{"formula": "polar orthorhombic (Pca21) HfO₂ with S on 3.12% of the anion sites", "case": "Hf₃₂O₆₂S₂ cell at zero stress, coherent polarization reversal along the Pbcm pathway, O ions moving across the cation planes", "xc": "r²SCAN", "remark": "the same calculation in r2SCAN+rVV10 missed its lab check; real films switch at far lower fields", "theoretical intrinsic coercivity from the steepest slope of the polarization-reversal path, forward [MV/cm]": 14.6, "intrinsic E_c from the steepest slope of the path (backward) [MV/cm]": 14.6}
{"formula": "orthorhombic Pca21 ZrO₂ in which Al takes 12.5% of the metal sites by filling one adjacent metal plane after another normal to the a axis and 3.12% of the O atoms are removed to balance the charge", "case": "uniform P → −P switching, polar ↔ spacer layer conversion, unstressed Zr₂₈Al₄O₆₂ cell", "xc": "GGA-PBEsol", "remark": "the same calculation in r2SCAN+rVV10 missed its lab check; the polar phase is strongly distorted; real films switch at far lower fields", "theoretical intrinsic coercivity from the steepest slope of the polarization-reversal path, forward [MV/cm]": 8.7, "intrinsic E_c from the steepest slope of the path (backward) [MV/cm]": 2.3}
{"formula": "Ca-doped polar orthorhombic HfO₂ (Pca2₁) with Ca on 6.25% of cation sites and charge-compensating vacancies on 3.12% of O sites", "case": "(001) film, +2% biaxial strain, Hf₃₀Ca₂O₆₂ SQS cell, homogeneous polarization switching via the tetragonal phase", "xc": "DFT-LDA", "remark": "the same calculation in r2SCAN+rVV10 missed its lab check; real films switch at far lower fields", "theoretical intrinsic coercivity from the steepest slope of the polarization-reversal path, forward [MV/cm]": 12.3, "intrinsic E_c from the steepest slope of the path (backward) [MV/cm]": 45.7}
{"formula": "wurtzite GaN co-doped with Zn (8.33% of cation sites) and Sn (8.33% of cation sites)", "case": "stress-free, single Ga₄₀Zn₄Sn₄N₄₈ special quasirandom structure, collective polarization reversal through the hexagonal-BN-like intermediate", "xc": "r2SCAN+rVV10", "remark": "this method missed its lab check; real films switch at far lower fields", "theoretical intrinsic coercivity from the steepest slope of the polarization-reversal path, forward [MV/cm]": 34.8, "intrinsic E_c from the steepest slope of the path (backward) [MV/cm]": 34.2}
{"formula": "wurtzite AlN co-doped with Be (12.5% of cation sites) and Ti (12.5% of cation sites)", "case": "stress-free, single Al₃₆Be₆Ti₆N₄₈ special quasirandom structure, collective polarization reversal through the hexagonal-BN-like intermediate", "xc": "r2SCAN+rVV10", "remark": "this method missed its lab check; real films switch at far lower fields", "theoretical intrinsic coercivity from the steepest slope of the polarization-reversal path, forward [MV/cm]": 18.5, "intrinsic E_c from the steepest slope of the path (backward) [MV/cm]": 19.1}
{"formula": "Hf₀.₅Zr₀.₅O₂ (polar orthorhombic, No. 29) doped with Sr and Ta on 3.12% and 6.25% of the cation sites respectively", "case": "at zero stress, one Zr₁₅Hf₁₄Ta₂SrO₆₄ SQS realization, spatially uniform switching, roles of polar and spacer layers exchanged", "xc": "r2SCAN+rVV10", "remark": "this method missed its lab check; real films switch at far lower fields", "theoretical intrinsic coercivity from the steepest slope of the polarization-reversal path, forward [MV/cm]": 12.8, "intrinsic E_c from the steepest slope of the path (backward) [MV/cm]": 12.8}
{"formula": "polar orthorhombic ZrO₂ (Pca2₁) with C on 1.56% of anion sites, charge-compensated by vacancies on 1.56% of O sites", "case": "Zr₃₂CO₆₂ cell at zero stress, coherent polarization reversal along the Pbcm pathway, O ions moving across the cation planes", "xc": "GGA-PBEsol", "remark": "the same calculation in r2SCAN+rVV10 missed its lab check; real films switch at far lower fields", "theoretical intrinsic coercivity from the steepest slope of the polarization-reversal path, forward [MV/cm]": 15.6, "intrinsic E_c from the steepest slope of the path (backward) [MV/cm]": 15.6}
{"formula": "wurtzite GaN co-doped with Mg (16.7% of cation sites) and Hf (16.7% of cation sites)", "case": "(0001) film, -2% biaxial strain, Ga₃₂Mg₈Hf₈N₄₈ SQS cell, homogeneous polarization switching via the h-BN-like structure", "xc": "DFT-LDA", "remark": "the same calculation in r2SCAN+rVV10 missed its lab check; real films switch at far lower fields", "theoretical intrinsic coercivity from the steepest slope of the polarization-reversal path, forward [MV/cm]": 35.9, "intrinsic E_c from the steepest slope of the path (backward) [MV/cm]": 36.1}
{"formula": "polar orthorhombic Hf₀.₅Zr₀.₅O₂ (S.G. 29, Pca21), 3.12% O site vacancies, uncompensated", "case": "(111) film, 0% biaxial strain, Hf₁₆Zr₁₆O₆₂ SQS cell, homogeneous polarization switching via the tetragonal phase", "xc": "DFT-LDA", "remark": "the same calculation in r2SCAN+rVV10 missed its lab check; real films switch at far lower fields", "theoretical intrinsic coercivity from the steepest slope of the polarization-reversal path, forward [MV/cm]": 15.3, "intrinsic E_c from the steepest slope of the path (backward) [MV/cm]": 15.4}
{"formula": "HfO₂ (polar orthorhombic, No. 29) doped with Ba and Ta on 6.25% and 12.5% of the cation sites respectively", "case": "no applied stress, one quasirandom Hf₂₆Ta₄Ba₂O₆₄ supercell, single-domain homogeneous reversal, Pbcm-mediated, O crossing from one side of the cation planes to the other", "xc": "DFT-LDA", "remark": "the same calculation in r2SCAN+rVV10 missed its lab check; real films switch at far lower fields", "theoretical intrinsic coercivity from the steepest slope of the polarization-reversal path, forward [MV/cm]": 16.1, "intrinsic E_c from the steepest slope of the path (backward) [MV/cm]": 17.7}
{"formula": "wurtzite AlN with Sr on 12.5% of the cation sites and Si on 12.5% of the cation sites", "case": "stress-free, one quasi-random Al36Sr6Si6N48 cell, uniform polarization reversal through the layered hexagonal structure", "xc": "r2SCAN+rVV10", "remark": "this method missed its lab check; real films switch at far lower fields", "theoretical intrinsic coercivity from the steepest slope of the polarization-reversal path, forward [MV/cm]": 41.7, "intrinsic E_c from the steepest slope of the path (backward) [MV/cm]": 39.7}
{"formula": "Sr-doped polar orthorhombic Hf₀.₇₅Zr₀.₂₅O₂ (Pca2₁) with Sr on 6.25% of cation sites and charge-compensating vacancies on 3.12% of O sites", "case": "no applied stress, one quasirandom Hf₂₃Zr₇Sr₂O₆₂ supercell, single-domain homogeneous reversal, Pbcm-mediated, O crossing from one side of the cation planes to the other", "xc": "GGA-PBEsol", "remark": "the same calculation in r2SCAN+rVV10 missed its lab check; real films switch at far lower fields", "theoretical intrinsic coercivity from the steepest slope of the polarization-reversal path, forward [MV/cm]": 18.1, "intrinsic E_c from the steepest slope of the path (backward) [MV/cm]": 18.0}
{"formula": "polar orthorhombic (Pca21) ZrO2", "case": "(101) film at +2% biaxial strain, uniform polarization reversal with oxygen crossing the cation planes, through Pbcm", "xc": "r2SCAN+rVV10", "remark": "this method missed its lab check; real films switch at far lower fields", "theoretical intrinsic coercivity from the steepest slope of the polarization-reversal path, forward [MV/cm]": 15.8, "intrinsic E_c from the steepest slope of the path (backward) [MV/cm]": 15.8}
{"formula": "Ce-substituted Pca2₁ Hf₀.₅Zr₀.₅O₂, 12.5% of cation sites", "case": "(111) film, 0% biaxial strain, Hf₁₄Zr₁₄Ce₄O₆₄ SQS cell, homogeneous polarization switching via Pbcm with O crossing the cation planes", "xc": "GGA-PBEsol", "remark": "the same calculation in r2SCAN+rVV10 missed its lab check; real films switch at far lower fields", "theoretical intrinsic coercivity from the steepest slope of the polarization-reversal path, forward [MV/cm]": 15.1, "intrinsic E_c from the steepest slope of the path (backward) [MV/cm]": 15.2}
{"formula": "Hf₀.₅Zr₀.₅O₂ (polar orthorhombic, No. 29) doped with Sr and Ta on 6.25% and 12.5% of the cation sites respectively", "case": "at zero stress, one Hf₁₃Zr₁₃Ta₄Sr₂O₆₄ SQS realization, spatially uniform switching, roles of polar and spacer layers exchanged", "xc": "r2SCAN+rVV10", "remark": "this method missed its lab check; another path to the same state is lower; real films switch at far lower fields", "theoretical intrinsic coercivity from the steepest slope of the polarization-reversal path, forward [MV/cm]": 10.1, "intrinsic E_c from the steepest slope of the path (backward) [MV/cm]": 9.0}
{"formula": "polar orthorhombic (Pca21) ZrO2 with Sc on 12.5% of the cation sites and compensating vacancies on 3.12% of the O sites", "case": "(111) film at 0% biaxial strain, one quasi-random Zr28Sc4O62 cell, uniform polarization reversal through the tetragonal structure", "xc": "GGA-PBEsol", "remark": "the same calculation in r2SCAN+rVV10 missed its lab check; the polar phase is strongly distorted; real films switch at far lower fields", "theoretical intrinsic coercivity from the steepest slope of the polarization-reversal path, forward [MV/cm]": 5.4, "intrinsic E_c from the steepest slope of the path (backward) [MV/cm]": 4.9}